Computed values

Crystal & Symmetry & Functional & Remark & Result & expt. \\
\hline
CsNiPd3Te2 & Amm2 & r²SCAN & - & maximum local magnetic moment 0.91 μB; magnetization 0.00 T; abs((N_↑ − N_↓)/(N_↑ + N_↓)) at EF 0.00 %; FM stabilisation energy against the most favourable competing order -58 meV per magnetic atom & - \\
Ta6V8Ge3C10As3 & Pm & r²SCAN & the magnetic order is undecided & maximum local magnetic moment 0.28 μB; abs((N_↑ − N_↓)/(N_↑ + N_↓)) at EF 4 % & - \\
BaCo10As6 & Pnma & r²SCAN & - & maximum local magnetic moment 1.65 μB; magnetization 0.00 T; abs((N_↑ − N_↓)/(N_↑ + N_↓)) at EF 0.00 %; FM stabilisation energy against the most favourable competing order -6 meV per magnetic atom & - \\
SrMn4(PO4)6 & R-3 & r2SCAN+U & - & maximum local magnetic moment 2.63 μB & - \\
GdTeBr & Pnma & r2SCAN+rVV10 & - & maximum local magnetic moment 7.02 μB; magnetization 0.00 T; FM stabilisation energy against the most favourable competing order -1 meV per magnetic atom & - \\
D019 Mn3Ga & P63/mmc & r²SCAN & - & maximum local magnetic moment 3.76 μB; magnetization 0.77 T; abs((N_↑ − N_↓)/(N_↑ + N_↓)) at EF 5 %; FM stabilisation energy against the most favourable competing order -94 meV per magnetic atom & ordered moment 2.4 μB (D0_19, for Mn); Mn3Ga (D0_19, P63/mmc): saturation magnetisation 0.0591 T (300 K, sputtered film on Ru (0001)) \\
MnFe5Al6 & Cmmm & r²SCAN & - & maximum local magnetic moment 3.03 μB; magnetization 0.04 T; abs((N_↑ − N_↓)/(N_↑ + N_↓)) at EF 5 %; FM stabilisation energy against the most favourable competing order -95 meV per magnetic atom & - \\
Co3Ni2Pt & C2 & r²SCAN & - & maximum local magnetic moment 2.07 μB; magnetization 1.26 T; abs((N_↑ − N_↓)/(N_↑ + N_↓)) at EF 69 %; FM stabilisation energy against the most favourable competing order 34 meV per magnetic atom & - \\
La2CuNiO6 & C2/m & r²SCAN & - & maximum local magnetic moment 0.71 μB; magnetization 0.10 T; abs((N_↑ − N_↓)/(N_↑ + N_↓)) at EF 100 %; FM stabilisation energy against the most favourable competing order -113 meV per magnetic atom & - \\
CoBe & Pm-3m & r²SCAN & the magnetic order is undecided & maximum local magnetic moment 0.51 μB; magnetization 0.31 T; abs((N_↑ − N_↓)/(N_↑ + N_↓)) at EF 64 %; FM stabilisation energy against the most favourable competing order 3 meV per magnetic atom & - \\
Zr7Sn15TcSbO48 & P1 & r²SCAN & - & maximum local magnetic moment 2.47 μB; magnetization 0.05 T & - \\
MnIrTe & F-43m & r²SCAN & - & maximum local magnetic moment 3.97 μB; magnetization 0.81 T; abs((N_↑ − N_↓)/(N_↑ + N_↓)) at EF 81 %; FM stabilisation energy against the most favourable competing order 19 meV per magnetic atom & - \\
Y7MoSi8O28 & P1 & HSEsol & the magnetic order is undecided & maximum local magnetic moment 1.69 μB; magnetization 0.06 T & - \\
CaMnGeO5 & C2/c & r2SCAN+U & - & maximum local magnetic moment 2.50 μB; magnetization 0.00 T; FM stabilisation energy against the most favourable competing order -18 meV per magnetic atom & - \\
murdochite-type Mg6MnO8 & - & r2SCAN+U & - & maximum local magnetic moment 2.65 μB; magnetization 0.00 T; FM stabilisation energy against the most favourable competing order -2 meV per magnetic atom & - \\
Fe3GaB & C2/m & r²SCAN & - & maximum local magnetic moment 2.71 μB; magnetization 0.00 T; abs((N_↑ − N_↓)/(N_↑ + N_↓)) at EF 0.00 %; FM stabilisation energy against the most favourable competing order -11 meV per magnetic atom & - \\